Calculated properties

Within r²SCAN+rVV10, ZrS2O8 in C2/m is found to have an average of the 6 shortest interatomic distances from the Zr site of 2.124 angstrom. Within PBEsol, Zr5CrN6 in C2/m, #12 (remark: not the ground state) is found to have an average of the 6 shortest interatomic distances from the Zr site of 2.262 angstrom. Within r²SCAN+rVV10, VZrS2Se2 in C2/m, #12 is found to have an average of the 6 shortest interatomic distances from the Zr site of 2.581 angstrom. ZrTa2SnSe8 in P2/m was studied in r²SCAN+rVV10, where its average of the 6 shortest interatomic distances from the Zr site equals 2.679 angstrom. BaZrS4 in C2/c was studied in HSE06, where its average of the 6 shortest interatomic distances from the Zr site equals 2.576 angstrom. Within r²SCAN+rVV10, ZrWSe4 in P2/m, #10 is found to have an average of the 6 shortest interatomic distances from the Zr site of 2.661 angstrom. Within r²SCAN+rVV10, IrZrTe4 in P2/m, #10 is found to have an average of the 6 shortest interatomic distances from the Zr site of 2.868 angstrom. Within r²SCAN+rVV10, Zr2Pt2S3Se5 in Pm, #6 is found to have an average of the 6 shortest interatomic distances from the Zr site of 2.648 angstrom. Within r²SCAN+D3(BJ), Zr2NbSnS8 in P2/m, #10 is found to have an average of the 6 shortest interatomic distances from the Zr site of 2.563 angstrom.